the gas-phase reaction TaF5(C2H4) → TaF5 + C2H4 / r2SCAN-D4//PBE0-D3(BJ) (remark: not checked against measurements) / BDE_298: 39.2 kJ/mol
gas-phase reaction Ir(allyl)(CO)2 → Ir(CO)2 + allyl / ωB97M-V//PBE0-D3(BJ) (remark: not checked against measurements; spin-orbit coupling is treated only roughly) / BDE_298: 324.1 kJ/mol / ΔG<sub>r</sub> at 298 K and 1 bar: 272 kJ/mol / ΔG<sub>r</sub> at 500 K and 1 bar: 236 kJ/mol / ΔG<sub>r</sub> at 700 K and 1 bar: 201 kJ/mol
gas-phase reaction ScF2 → ScF + F / CCSD(T)//PBE0-D3(BJ) (remark: not checked against measurements; a ground state's spin is unsure) / BDE_298: 614.9 kJ/mol
gas-phase reaction NiMe2(tmeda) → NiMe2 + tmeda, tmeda: tetramethylethylenediamine / r2SCAN-D4//PBE0-D3(BJ) (remark: not checked against measurements; a ground state's spin is unsure) / BDE_298: 202.6 kJ/mol
gas-phase reaction Rh(MeCp)(CO)2 → Rh(MeCp)(CO) + CO / r2SCAN-D4//PBE0-D3(BJ) (remark: not checked against measurements; the program warned about an electronic state; a ground state's spin is unsure) / BDE_298: 248.7 kJ/mol
the gas-phase reaction Ru(hfac)3 → Ru(hfac)2 + hfac, hfac: hexafluoroacetylacetonato / ωB97M(2)//PBE0-D3(BJ) (remark: not checked against measurements) / BDE_298: 359.9 kJ/mol
gas-phase reaction W(CO)5(NCMe) → W(CO)4(NCMe) + CO, NCMe: acetonitrile / PBE0-D3(BJ) (remark: this method missed its lab check) / BDE_298: 186.1 kJ/mol / reaction entropy at a temperature of 298 K and a pressure of 1 bar: 178 J/(mol K)
the gas-phase reaction MgCl(NEtMe) → MgCl + NEtMe / ωB97M-V//PBE0-D3(BJ) (remark: not checked against measurements) / BDE_298: 291.1 kJ/mol / ΔG<sub>r</sub> at 298 K and 1 bar: 242 kJ/mol / ΔG<sub>r</sub> at 500 K and 1 bar: 209 kJ/mol / ΔG<sub>r</sub> at 700 K and 1 bar: 175 kJ/mol